Computed values

r²SCAN gives In₄Ni₁₅Zr [P4/mmm] a Bader volume averaged over Zr sites of 11.9 Å3, a Bader volume averaged over Ni sites of 12.3 Å3 and a Bader volume averaged over In sites of 14.1 Å3. r²SCAN predicts that PdRhMg₂ [P4/mmm] has a Bader volume averaged over Mg sites of 5.3 Å3, a Bader volume averaged over Rh sites of 25.2 Å3 and a Bader volume averaged over Pd sites of 24.8 Å3. r²SCAN predicts that CuIr₃Rh₂ [C2/c] has a Bader volume averaged over Rh sites of 13.5 Å3, a Bader volume averaged over Ir sites of 15.0 Å3 and a Bader volume averaged over Cu sites of 10.4 Å3. r²SCAN predicts that CuUPO [P4/nmm] has a Bader volume averaged over U sites of 17.4 Å3, a Bader volume averaged over Cu sites of 11.7 Å3, a Bader volume averaged over P sites of 19.5 Å3 and a Bader volume averaged over O sites of 10.8 Å3. r²SCAN gives V2W6Al [C2/m] a Bader volume averaged over V sites of 10.6 Å3, a Bader volume averaged over W sites of 17.9 Å3 and a Bader volume averaged over Al sites of 8.6 Å3. r2SCAN+U predicts that Ti₂Cr₃Mn₃O₁₆ [P1] has a Bader volume averaged over Mn sites of 6.7 Å3, a Bader volume averaged over Cr sites of 6.9 Å3, a Bader volume averaged over Ti sites of 6.9 Å3 and a Bader volume averaged over O sites of 12.4 Å3. r²SCAN predicts that Mn₂Ca₁₁N₁₀ [Cm] has a Bader volume averaged over Ca sites of 14.1 Å3, a Bader volume averaged over Mn sites of 17.2 Å3 and a Bader volume averaged over N sites of 21.5 Å3. r2SCAN+rVV10 predicts that Ag₃Cl₃F [Cmcm] has a Bader volume averaged over Ag sites of 17.8 Å3, a Bader volume averaged over Cl sites of 24.5 Å3 and a Bader volume averaged over F sites of 15.6 Å3. r²SCAN gives In₂ZnSc [Ama2] a Bader volume averaged over Sc sites of 12.8 Å3, a Bader volume averaged over Zn sites of 19.8 Å3 and a Bader volume averaged over In sites of 24.8 Å3. r2SCAN+rVV10 gives C₁₀H₁₀AgBF₄N₄S [P2₁2₁2] a Bader volume averaged over Ag sites of 21.5 Å3, a Bader volume averaged over B sites of 1.0 Å3, a Bader volume averaged over C sites of 8.9 Å3, a Bader volume averaged over N sites of 14.3 Å3, a Bader volume averaged over H sites of 5.8 Å3 and a Bader volume averaged over S sites of 25.1 Å3. r²SCAN gives Co₂Sc₇Te₂ [Imm2] a Bader volume averaged over Sc sites of 13.9 Å3, a Bader volume averaged over Co sites of 32.7 Å3 and a Bader volume averaged over Te sites of 35.9 Å3. r2SCAN+rVV10 predicts that C₁₆H₁₁BrCl₂O₂ [P1̄] has a Bader volume averaged over C sites of 10.0 Å3, a Bader volume averaged over H sites of 6.2 Å3, a Bader volume averaged over O sites of 16.4 Å3, a Bader volume averaged over Br sites of 35.9 Å3 and a Bader volume averaged over Cl sites of 30.3 Å3. r²SCAN gives LiSi2BO6 [P21] a Bader volume averaged over Li sites of 3.4 Å3, a Bader volume averaged over Si sites of 2.7 Å3, a Bader volume averaged over B sites of 1.1 Å3 and a Bader volume averaged over O sites of 16.6 Å3. r²SCAN predicts that Sn₂CuPdLa [P2₁/m] has a Bader volume averaged over La sites of 23.5 Å3, a Bader volume averaged over Pd sites of 23.0 Å3, a Bader volume averaged over Cu sites of 16.9 Å3 and a Bader volume averaged over Sn sites of 23.6 Å3. r2SCAN+rVV10 gives InMnCsTe₃ [C2/c] a Bader volume averaged over Cs sites of 41.5 Å3, a Bader volume averaged over Mn sites of 17.1 Å3, a Bader volume averaged over In sites of 24.1 Å3 and a Bader volume averaged over Te sites of 49.5 Å3. r2SCAN+rVV10 predicts that Li3VO4·8H2O [Pc] has a Bader volume averaged over Li sites of 3.1 Å3, a Bader volume averaged over V sites of 7.7 Å3, a Bader volume averaged over O sites of 19.1 Å3 and a Bader volume averaged over H sites of 1.7 Å3. r²SCAN predicts that Ni₄MgLa₂Sb₃ [P4̄m2] has a Bader volume averaged over La sites of 22.2 Å3, a Bader volume averaged over Mg sites of 6.8 Å3, a Bader volume averaged over Ni sites of 17.6 Å3 and a Bader volume averaged over Sb sites of 25.5 Å3. r²SCAN gives PtMo₃B₃ [Cmcm] a Bader volume averaged over Mo sites of 12.8 Å3, a Bader volume averaged over Pt sites of 16.5 Å3 and a Bader volume averaged over B sites of 7.7 Å3. r²SCAN gives Ni₃Hf₂Sc [P4/mmm] a Bader volume averaged over Sc sites of 11.6 Å3, a Bader volume averaged over Hf sites of 13.8 Å3 and a Bader volume averaged over Ni sites of 18.8 Å3. r2SCAN+rVV10 gives AgAu2PS4 [I222] a Bader volume averaged over Ag sites of 20.0 Å3, a Bader volume averaged over Au sites of 24.2 Å3, a Bader volume averaged over P sites of 10.8 Å3 and a Bader volume averaged over S sites of 23.1 Å3. r²SCAN gives Rh₂FeMg [Fm3̄m] a Bader volume averaged over Mg sites of 4.8 Å3, a Bader volume averaged over Fe sites of 11.2 Å3 and a Bader volume averaged over Rh sites of 19.7 Å3. r2SCAN+rVV10 predicts that AgLaSrTe₃ [Pnma] has a Bader volume averaged over Ag sites of 23.0 Å3, a Bader volume averaged over Sr sites of 21.1 Å3, a Bader volume averaged over La sites of 23.0 Å3 and a Bader volume averaged over Te sites of 43.1 Å3. r²SCAN predicts that Ga₃PtCa [I4mm] has a Bader volume averaged over Ca sites of 14.1 Å3, a Bader volume averaged over Pt sites of 27.3 Å3 and a Bader volume averaged over Ga sites of 18.4 Å3. r²SCAN gives Cr₂CeSi₂C [P4/mmm] a Bader volume averaged over Ce sites of 18.4 Å3, a Bader volume averaged over Cr sites of 10.2 Å3, a Bader volume averaged over Si sites of 17.8 Å3 and a Bader volume averaged over C sites of 11.0 Å3.